[HSE] tetragonal zinc rhenium nitride (Zn4ReN5) (I-4), elements: metals: formation energy E_f of the most favorable swap defect between two different elements = 4.83 eV
[r²SCAN] Ni12In4N3 (Im-3m): ΔH_f = -0.12 eV per atom
[r²SCAN] cubic barium zirconium oxide (Ba6ZrO8) (Fm-3m), (511)-oriented surface: surface energy per unit area = 0.64 J/m²
[r²SCAN] tetragonal scandium gallium silicide (Sc2GaSi2) (P4/mbm): B_0 = 99 GPa
[r²SCAN+U+rVV10] triclinic CuAl2Si4O12 (P-1) (remark: the magnetic order is undecided): net magnetic moment μ = 0.05 Bohr magnetons per atom
[r²SCAN] triclinic barium niobium vanadium oxide (Ba3Nb32VO56) (P1): volume = 12.5 Å^3/atom
[r²SCAN+U] trigonal CsTl(SO4)2 (P-3), NM calculation: ΔH_f = -1.62 eV per atom
[r²SCAN+rVV10] SeO3 (R-3c): net magnetic moment μ = 0.00 Bohr magnetons per atom
[r²SCAN+U] monoclinic FeAl8(AsO4)9 (C2), neutral vacancy on the O sublattice, O-rich: energy of formation = 2.93 eV
[r²SCAN+rVV10] CdAl3SnAs5 (P1), neutral Cd vacancy, Cd-rich: energy of formation = 3.02 eV
[r²SCAN] Y2Ir2O7 (Fd-3m): elastic shear modulus = 94 GPa, Young modulus = 247 GPa
[r²SCAN] tetragonal intermetallic NiIr4 (I4/m), isolated Cu solute atom: solution energy of Cu relative to its pure element = 0.24 eV, E_sol(Cu) at the solubility limit = 0.24 eV, Cu solute misfit volume ΔV = 0.8 Å^3, heat of solution at saturation minus that from the element = 0.00 eV
[r²SCAN] HoPd2Pb (Fm-3m), (110) surface: work function = 3.65 eV
[r²SCAN] Ca2Ag3SbO6 (C2/m), (010) surface: surface energy per unit area = 0.75 J/m²
[r²SCAN] monoclinic potassium yttrium telluride (K2YTe3) (P2/m): B_0 = 23 GPa
[r²SCAN] CoTe (R3m): ρ_calc = 8.08 g/cm³, decomposition energy (negative if stable) = 155 meV/atom, cohesive energy = 3.47 eV per atom, D(E_F) = 0.86 per eV per atom; vs experimental value: CoTe (B8, P63/mmc): density 8.77 g/cm³